DFT results

| Formula | Symmetry | System | Method | Remark | Effective mass of electrons [m₀] | observed |
|---|---|---|---|---|---|---|
| rhombohedral GeSi6C7 | R3m | - | AM05 | - | 0.41 | - |
| tetragonal Li2BaSrH6 | P4/mmm | - | PBE+D3 | - | 0.38 | - |
| tetragonal Ca2ScNbO6 | P4/mmm | - | BLYP | - | 0.43 | - |
| tetragonal HfSi5N8 | I-4 | - | LDA | - | 0.87 | - |
| tetragonal BaPbSn2O6 | P4/mmm | pressure: 15 GPa | TPSS | - | 0.29 | - |
| TiO2 | P3221 | +0.75% biaxial strain in the (0001) plane | LDA | - | 1.68 | unstrained TiO2 (anatase, I41/amd): electron mass 1 m_e (smallest effective mass, slightly oxygen-deficient) |
| BaAlBO3F2 | P-62c | +1.5% uniaxial strain along [0001], other dimensions held | PBEsol | - | 0.45 | - |
| orthorhombic Cd3ZnTe2Se2 | Amm2 | - | r2SCAN | - | 0.10 | - |
| W3MoSe8 | Imm2 | +1% biaxial strain in the (001) plane, other dimensions held | GFN1-xTB (tight binding) | doubtful | 0.85 | - |
| Zn2Ga3AlO8 | R-3m | - | PBEsol | - | 0.26 | - |
| tetragonal LaLuAl2O6 | I-42m | +1% biaxial strain parallel to (001) | PBEsol | - | 0.73 | - |
| tetragonal Ba4PbO5 | I4/mmm | - | PBE | - | 0.29 | - |
| YGa2Al3N6 | P3m1 | +3% biaxial strain in the (11-20) plane, other dimensions held | PBEsol | - | 0.20 | - |
| tetragonal BaSrTi2O6 | P4mm | - | WC | - | 0.56 | - |
| hexagonal BeY2As2Te | P-6m2 | - | PBEsol | - | 0.53 | - |
| CsMnI3 | P63/mmc | - | r2SCAN+rVV10 | - | 1.87 | - |